Calculated properties

Within transition-state theory on HSE06-D3(BJ)//r²SCAN+rVV10, the etch step (*O)3Si(OSi(CH3)3) + HF(g) → (*O)3SiF + Si(CH3)3(OH)(g) (HF replacing OSi(CH3)3) on amorphous SiO2 bearing 2.1 trimethylsiloxy groups and 2.1 OH groups per nm² (surface Si with pre-reaction bonds to O of 1.59, 1.61, 1.65 and 1.65 Å, of which the 1.59 Å one breaks, lateral cell area 1.45 nm²) (remark: r2SCAN+rVV10 missed its lab check on barriers; one patch of a glass that a learned potential made; one site of one small amorphous model) is found to have a log base 10 of the number of barrier crossings per second per open site from the gas at 25 °C and 1 Torr of -10.2, a log base 10 of the number of barrier crossings per second per open site from the gas at 250 °C and 1 Torr of -4.7, a log base 10 of the number of barrier crossings per second per open site from the gas at 600 °C and 1 Torr of -1.7, a log10 of the rate constant in s⁻¹ for reaction from the adsorbed state at 25 °C of -5.8, a log10 of the rate constant in s⁻¹ for reaction from the adsorbed state at 250 °C of 2.2 and a log10 of the rate constant in s⁻¹ for reaction from the adsorbed state at 600 °C of 6.4.
Within HSE06, Li on Ga's site in wurtzite GaN (space group P63mc) (charge -1, spin 1/2, about C3v symmetry, nucleus: N with 4 Ga at 1.95 to 1.96 Å, 2.98 Å from the atom with the most spin, mean of 3 alike) is found to have a spin-up minus spin-down p occupation in the atom's PAW sphere of 0.032 electrons.